Calculated properties

| formula | case | functional | result |
|---|---|---|---|
| gaseous [Mg(NEtMe)2]2 | - | PBE0-D3(BJ) | shortest Mg–N bond distance between the central atom and a ligand 1.915 Å; longest Mg–N distance from central atom to ligand 2.084 Å; IAO partial charge of the central Mg atom 1.55 e; Bader partial charge on the Mg centre 1.68 e; through-space distance between the two central atoms 2.857 Å |
| gaseous Mg(iPr-amd)⁻ | singlet, anion of: (N,N'-diisopropylacetamidinato)magnesium | ωB97X-D3(BJ) | minimum center–ligand bond length r(Mg–N) 2.210 Å; longest Mg–N distance from the central atom to a ligand 2.230 Å; θ(N–Mg–N) 60 degrees |